Mn5Si3-type Zr5Si3 (P63/mcm): theory against experiment

Lattice thermal conductivity at 300 K: expt.: 12.142 W/(m K) (thermal conductivity, 293 K); 12.1 W/(m K) (thermal conductivity, 293 K) | calculated: r²SCAN 14 W/(m K)
Debye temperature: expt.: 434 K (calorimetric, low-temperature specific heat) | calculated: BEEF-vdW 470 K; GGA-PBE 465 K; PBE0 496 K; vdW-DF3-opt2 468 K; rVV10 461 K; optB86b-vdW 468 K; r²SCAN 479 K; HSE06 495 K; optB88-vdW 455 K; revTPSS 485 K; GGA-PBEsol 476 K; SCAN 479 K; RPBE 459 K; LDA 479 K
Formation energy: expt.: -613 kJ/mol, or -0.794 eV/atom (formation enthalpy) | calculated: LDA -0.875 eV/atom; rVV10 -0.738 eV/atom; vdW-DF2 -0.597 eV/atom; r²SCAN -0.868 eV/atom; BEEF-vdW, with its ensemble's spread -0.817 eV/atom; r2SCANh -0.903 eV/atom; PBE0 -0.932 eV/atom; PET-OMat (a learned potential that was trained on PBE), at its own relaxed structure and not DFT's -0.821 eV/atom; PET-OMATPES (a learned potential that was trained on r2SCAN), at its own relaxed structure and not DFT's -0.865 eV/atom; GGA-PBEsol -0.891 eV/atom; HSE06 -0.925 eV/atom; PBE+D3 -0.899 eV/atom; GGA-PBE -0.831 eV/atom; PET-MAD (a learned potential that was trained on r2SCAN), at its own relaxed structure and not DFT's -0.879 eV/atom